Simulation summary

crystal & space group & functional & remark & result \\
\hline
BaPbO$_{3}$ & C2/m & hybrid DFT (HSE06) & - & calculated smallest direct gap 2.610 eV \\
fluorite-type PtSn2 & Fm-3m & DFT (LDA) & - & density of states within about 0.2 eV of the Fermi level 0.342 states/eV per atom; mean Fermi velocity 8.807 10⁵ m/s; shear modulus (Hill average) 27.80 GPa; Young's modulus (Hill average) 77.16 GPa; elastic constant C11 159.9 GPa; elastic constant C12 91.45 GPa \\
Ni2PbO4 & Fd-3m & PBEsol+SOC & - & density of states within about 0.4 eV of the Fermi level 0.535 states/eV per atom; largest spin moment on one atom 1.200 μB; largest orbital moment on one atom, in size 0.108 μB \\
KBeN & Cmce & PET-OMat-S (machine-learned potential) & doubtful: it relaxed to a cell whose proportions differ from the given one's by over 8% & lowest optical phonon at the zone centre (negative if imaginary) 33.56 cm⁻¹ \\